Simulation summary

formula & symmetry & method & effective mass of electrons [m_0] \\
\hline
InSc$_{3}$O$_{6}$ & No. 164 & DFT-LDA & 0.52 \\